DFT results

Crystal	Case	Theory	Yttrium 5s content of the orbital containing the added electron in the rearranged negative ion [%]	Yttrium 4d content of the orbital containing the added electron in the rearranged negative ion [%]	Weight of the added electron's orbital outside the occupied free-atom shells after rearrangement of the anion [%]	Root-mean-square (RMS) radius of the attached electron's orbital in the structurally rearranged anion [Å]
gaseous YHEt2	name: diethylhydridoyttrium	ωB97M-V//ωB97X-D3(BJ)	35	24	33	2.7